First-principles data

YAuC2 (Amm2) by SCAN+rVV10 → DOS within ~0.2 eV of E_F 0.219 states/eV per atom, mean carrier speed at the Fermi energy 5.092 10⁵ m/s
Cs2AgIrCl6 (Fm-3m) by r2SCAN (remark: without LO-TO splitting) → highest optical phonon frequency at Γ 322 cm-1